1. initially bare cubic TaN(100), after replacing 10.4 N per nm² by O, removal of one surface atom as NO(g), surface area of 0.77 nm² per cell: RPBE//r2SCAN+rVV10 (remark: not checked against measurements; a rebuilt layer, which a real surface needn't reach; an upper bound; r2SCAN+rVV10's magnetism here may be an artefact; the starting surface has a lower form) removal energy (at the easiest site found, with any ligands taken from the surface) 8.00 eV
2. OH-terminated 4H-SiC(0001) (one OH per surface Si) with 6.1 OH/nm² replaced by F, removal of one surface atom as SiF4(g), surface area of 0.98 nm² per cell: rev-vdW-DF2//r2SCAN+rVV10 (remark: not checked against measurements; an upper bound; on the hexagonally stacked one of this polytype's two terraces; the starting surface has a lower form) removal energy (at the easiest site found, with any ligands taken from the surface) 9.02 eV
3. (2×2)-O/Ru(0001) (1/4 ML O, hcp) with an additional 23.8 F nm⁻² adsorbed, removal of one surface atom as RuOF4(g), surface area of 1.01 nm² per cell: rev-vdW-DF2//r2SCAN+rVV10 (remark: not checked against measurements; a rebuilt layer, which a real surface needn't reach; an upper bound) removal energy (at the easiest site found, with any ligands taken from the surface) 3.55 eV
4. Cl-covered Cu(111) at a coverage of 4.6 Cl atoms/nm², starting from the clean surface, removal of one surface atom as CuCl2(g), surface area of 0.66 nm² per cell: rev-vdW-DF2//r2SCAN+rVV10 (remark: not checked against measurements; an upper bound) removal energy (at the easiest site found, with any ligands taken from the surface) 4.35 eV
5. H-covered Al(110) at a coverage of 2.2 H atoms/nm², starting from the clean surface, removal of one surface atom as AlH(g), surface area of 0.90 nm² per cell: rev-vdW-DF2//r2SCAN+rVV10 (remark: not checked against measurements; an upper bound) removal energy (at the easiest site found, with any ligands taken from the surface) 2.59 eV
6. initially bare a-InGaZnO4 with 7.7 HBr adsorbed per nm², removal of one surface atom as InBr3(g), surface area of 1.16 nm² per cell: rev-vdW-DF2//r2SCAN+rVV10 (remark: not checked against measurements; a rebuilt layer, which a real surface needn't reach; an upper bound; one patch of a glass that a learned potential made) removal energy (at the easiest site found, with any ligands taken from the surface) 1.90 eV
7. initially bare Si(100), with buckled dimers (p(2×2)), after adsorbing 0.8 HF per nm², removal of one surface atom as SiF(g), 1.18 nm² cell: RPBE//r2SCAN+rVV10 (remark: not checked against measurements; an upper bound) removal energy (at the easiest site found, with any ligands taken from the surface) 5.26 eV
8. initially clean wurtzite ZnO(10-10) surface after adsorption of 4.5 HCl molecules per nm², removal of one surface atom as H2O(g), surface area of 1.34 nm² per cell: HSE06//r2SCAN+rVV10 (remark: not checked against measurements; an upper bound) removal energy (at the easiest site found, with any ligands taken from the surface) 1.92 eV
9. O-covered W(110) at a coverage of 3.5 O atoms/nm², starting from the clean surface, removal of one surface atom as WO2(g), surface area of 0.85 nm² per cell: rev-vdW-DF2//r2SCAN+rVV10 (remark: not checked against measurements; an upper bound) removal energy (at the easiest site found, with any ligands taken from the surface) 10.09 eV
10. initially bare TiN(100), after replacing 1.4 N per nm² by 3 F each, removal of one surface atom as NF3(g), 0.71 nm² cell: rev-vdW-DF2//r2SCAN+rVV10 (remark: not checked against measurements; an upper bound) removal energy (at the easiest site found, with any ligands taken from the surface) 15.30 eV
11. initially clean Ge(100)-p(2×2) with buckled dimers after adsorption of 9.4 F atoms per nm², removal of one surface atom as GeF2(g), surface area of 1.28 nm² per cell: rev-vdW-DF2//r2SCAN+rVV10 (remark: not checked against measurements; a rebuilt layer, which a real surface needn't reach; an upper bound) removal energy (at the easiest site found, with any ligands taken from the surface) 1.27 eV
12. H-covered Ni(100) at a coverage of 1.0 H atoms/nm², starting from the clean surface, removal of one surface atom as Ni(g), surface area of 0.96 nm² per cell: r2SCAN+rVV10 (remark: not checked against measurements; an upper bound) removal energy (at the easiest site found, with any ligands taken from the surface) 5.40 eV
13. initially bare α-Al2O3(0001), after adsorbing 2.9 HBr per nm², removal of one surface atom as AlBr3(g), 1.37 nm² cell: rev-vdW-DF2//r2SCAN+rVV10 (remark: not checked against measurements; an upper bound) removal energy (at the easiest site found, with any ligands taken from the surface) 7.09 eV
14. rearranged clean β-Ga2O3(010) + 7.3 adsorbed HF per nm², removal of one surface atom as GaF3(g), surface area of 1.37 nm² per cell: HSE06//r2SCAN+rVV10 (remark: not checked against measurements; a rebuilt layer, which a real surface needn't reach; an upper bound) removal energy (at the easiest site found, with any ligands taken from the surface) 3.48 eV
15. bare Mo(110) surface, removal of one surface atom as Mo(g), surface area of 0.84 nm² per cell: r2SCAN+rVV10 (remark: not checked against measurements; an upper bound) removal energy (at the easiest site found, with any ligands taken from the surface) 7.62 eV
16. initially uncovered monoclinic-phase HfO2 (-111) facet following adsorption of 6.9 HBr per square nanometre, removal of one surface atom as H2O(g), surface area of 1.31 nm² per cell: RPBE//r2SCAN+rVV10 (remark: not checked against measurements; a rebuilt layer, which a real surface needn't reach; an upper bound) removal energy (at the easiest site found, with any ligands taken from the surface) 0.48 eV
17. (100)-(2×1) Si0.5Ge0.5 with a single H on each dimer atom, after trading 4.9 H per nm² for F, removal of one surface atom as SiF3(g), surface area of 1.23 nm² per cell: RPBE//r2SCAN+rVV10 (remark: not checked against measurements; a rebuilt layer, which a real surface needn't reach; an upper bound; one random arrangement of the alloy) removal energy (at the easiest site found, with any ligands taken from the surface) 2.47 eV
18. GaN(0001) with 75% of the surface Ga atoms terminated by OH and 25% by H2O, after adsorption of 7.6 HF/nm², removal of one surface atom as GaF3(g), surface area of 1.05 nm² per cell: rev-vdW-DF2//r2SCAN+rVV10 (remark: not checked against measurements; a rebuilt layer, which a real surface needn't reach; an upper bound; the polar slab has an unscreened field; the starting surface has a lower form) removal energy (at the easiest site found, with any ligands taken from the surface) 2.86 eV
19. a-TiO2(101) (a = anatase), initially bare, with 2.6 O per nm² each replaced by 2 Cl, removal of one surface atom as TiCl4(g), surface area of 1.16 nm² per cell: r2SCAN+rVV10 (remark: not checked against measurements; an upper bound) removal energy (at the easiest site found, with any ligands taken from the surface) 6.22 eV
20. AlN(10-10), with one NH2 on each top Al and one H on each top N, after replacing 4.3 NH2 per nm² by F, removal of one surface atom as AlF3(g), 0.93 nm² cell: rev-vdW-DF2//r2SCAN+rVV10 (remark: not checked against measurements; an upper bound) removal energy (at the easiest site found, with any ligands taken from the surface) 7.18 eV
21. reconstruction of the F-bearing fluorinated (-111) facet of m-ZrO2, after HF adsorption (3.0 molecules nm⁻²), removal of one surface atom as H2O(g), surface area of 1.33 nm² per cell: r2SCAN+rVV10 (remark: not checked against measurements; a rebuilt layer, which a real surface needn't reach; an upper bound) removal energy (at the easiest site found, with any ligands taken from the surface) 1.53 eV
22. fluorinated bixbyite In2O3(111), with 3.4 bridging F per nm², after replacing 1.7 O per nm² by 2 F each, removal of one surface atom as InF3(g), 1.78 nm² cell: HSE06//r2SCAN+rVV10 (remark: not checked against measurements; an upper bound) removal energy (at the easiest site found, with any ligands taken from the surface) 4.43 eV
23. monolayer MoS2, after replacing 8.6 S per nm² by O, removal of one surface atom as MoO3(g), 1.40 nm² cell: r2SCAN+rVV10 (remark: not checked against measurements; an upper bound; its electronic state is in doubt) removal energy (at the easiest site found, with any ligands taken from the surface) 10.88 eV
24. initially bare InP(110), after adsorbing 10.9 Cl per nm², removal of one surface atom as InCl3(g), 1.47 nm² cell: r2SCAN+rVV10 (remark: not checked against measurements; a rebuilt layer, which a real surface needn't reach; an upper bound) removal energy (at the easiest site found, with any ligands taken from the surface) 2.27 eV
25. rearranged form of amorphous SiO2 with free OH, after adsorbing 0.7 HF per nm², removal of one surface atom as H2O(g), 1.45 nm² cell: RPBE//r2SCAN+rVV10 (remark: not checked against measurements; a rebuilt layer, which a real surface needn't reach; an upper bound; one patch of a glass that a learned potential made) removal energy (at the easiest site found, with any ligands taken from the surface) 1.31 eV
26. H-covered Pt(111) at a coverage of 11.2 H atoms/nm², starting from the clean surface, removal of one surface atom as PtH(g), surface area of 0.80 nm² per cell: r2SCAN+rVV10 (remark: not checked against measurements; an upper bound) removal energy (at the easiest site found, with any ligands taken from the surface) 5.66 eV
27. initially clean diamond(100)-(2×1) with symmetric dimers after adsorption of 15.8 F atoms per nm², removal of one surface atom as CF4(g), surface area of 1.01 nm² per cell: rev-vdW-DF2//r2SCAN+rVV10 (remark: not checked against measurements; an upper bound; r2SCAN+rVV10's magnetism here may be an artefact) removal energy (at the easiest site found, with any ligands taken from the surface) 7.03 eV
28. Cl-covered RuAl(110) at a coverage of 4.0 Cl atoms/nm², starting from the clean surface, removal of one surface atom as AlCl3(g), surface area of 1.00 nm² per cell: RPBE//r2SCAN+rVV10 (remark: not checked against measurements; an upper bound; its electronic state is in doubt; r2SCAN+rVV10's magnetism here may be an artefact) removal energy (at the easiest site found, with any ligands taken from the surface) 2.84 eV